Computed values

When the reconstructed fluorinated wurtzite ZnO(10$\bar{1}$0) surface bearing F, after replacement of 0.7 O atoms per nm² with 2 F each (surface area of 1.34 nm² per cell) is calculated with rev-vdW-DF2//r2SCAN+rVV10, the shift of the vacuum level from the unmodified surface (against the potential deep in the slab) is 0.02 eV.
We ran HSE06//r2SCAN+rVV10 on diamond(100)-(2×1), with one H on each dimer atom, after adsorbing 1.0 HCl per nm² (1.01 nm² cell) (remark: a rebuilt layer, which a real surface needn't reach; r2SCAN+rVV10 missed its lab check on level shifts) and found that its shift of the vacuum level from the unmodified surface (against the potential deep in the slab) is 0.37 eV.
We ran RPBE//r2SCAN+rVV10 on a rearranged form of amorphous Si3N4 with F and NH, after replacing 5.2 N per nm² by 3 F each (1.16 nm² cell) (remark: a rebuilt layer, which a real surface needn't reach; one patch of a glass that a learned potential made) and found that its shift of the vacuum level from the unmodified surface (against the potential deep in the slab) is 0.99 eV.
We ran rev-vdW-DF2//r2SCAN+rVV10 on hexagonal 4H-SiC(11$\bar{2}$0), initially bare, with Cl adsorbed at 11.2 per nm² (surface area of 1.07 nm² per cell) (remark: a rebuilt layer, which a real surface needn't reach; r2SCAN+rVV10 missed its lab check on level shifts) and found that its shift of the vacuum level from the unmodified surface (against the potential deep in the slab) is 0.02 eV.
When a rearranged form of hydroxylated tetragonal SrTiO3(001), SrO-ended, with OH that bridge two Sr and lattice OH, after replacing 1.7 OH per nm² by Cl (1.21 nm² cell) is calculated with RPBE//r2SCAN+rVV10, the shift of the vacuum level from the unmodified surface (against the potential deep in the slab) is 1.37 eV.
We ran r2SCAN+rVV10 on Ge(110):H with one H on every top-layer Ge atom, after uptake of 1.5 HCl per nm² (surface area of 1.36 nm² per cell) (remark: a rebuilt layer, which a real surface needn't reach; this method missed its lab check on level shifts) and found that its shift of the vacuum level from the unmodified surface (against the potential deep in the slab) is 0.44 eV.
When the initially bare bixbyite In$_{2}$O$_{3}$(111) surface at an adsorbed HBr coverage of 5.1 nm⁻² (surface area of 1.78 nm² per cell) is calculated with rev-vdW-DF2//r2SCAN+rVV10 (remark: a rebuilt layer, which a real surface needn't reach), the shift of the vacuum level from the unmodified surface (against the potential deep in the slab) is 0.72 eV.
We ran rev-vdW-DF2//r2SCAN+rVV10 on silicon (100) surface, initially bare with p(2×2) buckled dimers, with 1.7 × 10¹⁴ I atoms/cm² adsorbed (surface area of 1.18 nm² per cell) (remark: r2SCAN+rVV10 missed its lab check on level shifts) and found that its shift of the vacuum level from the unmodified surface (against the potential deep in the slab) is 0.12 eV.
When α-quartz SiO2(10-10) with 7.6 vicinal silanols per nm², after replacing 0.8 OH per nm² by F (surface area of 1.31 nm² per cell) is calculated with HSE06//r2SCAN+rVV10, the shift of the vacuum level from the unmodified surface (against the potential deep in the slab) is 0.09 eV.
We ran r2SCAN+rVV10 on the initially bare monoclinic HfO$_{2}$ ($\bar{1}$11) surface at a HF coverage of 5.3 nm⁻² (surface area of 1.31 nm² per cell) (remark: a rebuilt layer, which a real surface needn't reach) and found that its shift of the vacuum level from the unmodified surface (against the potential deep in the slab) is 0.06 eV.
We ran rev-vdW-DF2//r2SCAN+rVV10 on monolayer MoS2, after adsorbing 2.9 H per nm² (1.40 nm² cell) (remark: a rebuilt layer, which a real surface needn't reach) and found that its shift of the vacuum level from the unmodified surface (against the potential deep in the slab) is -0.41 eV.
We ran rev-vdW-DF2//r2SCAN+rVV10 on fluorinated TiO$_{2}$(anatase)(001), 4.7 terminal F per nm², with 3.1 O per nm² replaced by 2 F each (surface area of 1.28 nm² per cell) (remark: a rebuilt layer, which a real surface needn't reach) and found that its shift of the vacuum level from the unmodified surface (against the potential deep in the slab) is 0.26 eV.
We ran r2SCAN+rVV10 on the (10$\bar{1}$0) surface of GaN, capped with one OH per top-layer Ga and one H per top-layer N, after uptake of 6.1 HCl per nm² (surface area of 0.99 nm² per cell) (remark: a rebuilt layer, which a real surface needn't reach) and found that its shift of the vacuum level from the unmodified surface (against the potential deep in the slab) is 1.16 eV.
We ran RPBE//r2SCAN+rVV10 on initially bare α-Al2O3(1-102), after replacing 1.6 O per nm² by S (surface area of 1.22 nm² per cell) and found that its shift of the vacuum level from the unmodified surface (against the potential deep in the slab) is 0.71 eV.
We ran rev-vdW-DF2//r2SCAN+rVV10 on initially bare GaAs(110), after adsorbing 4.4 F per nm² (1.35 nm² cell) (remark: a rebuilt layer, which a real surface needn't reach; r2SCAN+rVV10 missed its lab check on level shifts) and found that its shift of the vacuum level from the unmodified surface (against the potential deep in the slab) is 0.91 eV.
When a fluorinated hexagonal La$_{2}$O$_{3}$(0001) model with F, restructured, at a HF coverage of 3.3 per nm² (surface area of 1.20 nm² per cell) is calculated with HSE06//r2SCAN+rVV10 (remark: a rebuilt layer, which a real surface needn't reach), the shift of the vacuum level from the unmodified surface (against the potential deep in the slab) is -0.15 eV.
We ran HSE06//r2SCAN+rVV10 on the surface obtained from bare rutile GeO$_{2}$(110) by removing 5.6 O per nm² and incorporating 2 F for every O lost (surface area of 1.07 nm² per cell) (remark: sensitive to the slab's thickness) and found that its shift of the vacuum level from the unmodified surface (against the potential deep in the slab) is 1.42 eV.
When initially bare Si0.5Ge0.5(100), with buckled dimers (p(2×2)), after adsorbing 13.1 O per nm² (1.23 nm² cell) is calculated with HSE06//r2SCAN+rVV10 (remark: a rebuilt layer, which a real surface needn't reach; one random arrangement of the alloy; r2SCAN+rVV10 missed its lab check on level shifts), the shift of the vacuum level from the unmodified surface (against the potential deep in the slab) is -0.51 eV.
We ran rev-vdW-DF2//r2SCAN+rVV10 on hydroxylated monoclinic ZrO2(001), with 7.5 bridging OH per nm², after adsorbing 0.9 HCl per nm² (1.07 nm² cell) and found that its shift of the vacuum level from the unmodified surface (against the potential deep in the slab) is 0.05 eV.
When originally adsorbate-free amorphous InGaZnO$_{4}$ following oxygen-to-fluorine exchange (3.4 O removed per nm², 2 F added per O removed) (surface area of 1.16 nm² per cell) is calculated with rev-vdW-DF2//r2SCAN+rVV10 (remark: a rebuilt layer, which a real surface needn't reach; one patch of a glass that a learned potential made), the shift of the vacuum level from the unmodified surface (against the potential deep in the slab) is 0.67 eV.
When Br-substituted hydroxylated MgO(111) (13.1 bridging OH/nm² before substitution, 6.6 OH/nm² replaced) (surface area of 0.92 nm² per cell) is calculated with r2SCAN+rVV10 (remark: a rebuilt layer, which a real surface needn't reach), the shift of the vacuum level from the unmodified surface (against the potential deep in the slab) is 4.46 eV.
We ran HSE06//r2SCAN+rVV10 on the surface obtained from bare rutile SnO$_{2}$(110) by removing 3.1 O per nm² and incorporating 2 Br for every O lost (surface area of 1.29 nm² per cell) (remark: sensitive to the slab's thickness) and found that its shift of the vacuum level from the unmodified surface (against the potential deep in the slab) is 0.00 eV.